DFT results

Si diffusion along the coherent interface of W(001) with TiN(001), matched at 1:1 surface cells, rotated by 0°, TiN strained by 5.9% and 5.9%; PBEsol (remark: the same calculation in r2SCAN missed its lab check; an idealized interface); migration energy of the Si–vacancy pair on W sites along [010] 2.51 eV; migration energy of the Si–vacancy pair on W sites along [-100] 2.51 eV
Si diffusion along the Σ17 (530)[001] symmetric tilt grain boundary in bcc W; r²SCAN (remark: this method missed its lab check); migration energy of the Si–vacancy pair on W sites along [3-50] 2.23 eV; barrier to silicon migration by an interstitial or interstitialcy mechanism along [001] 2.19 eV; barrier to silicon migration by an interstitial or interstitialcy mechanism along [3-50] 3.29 eV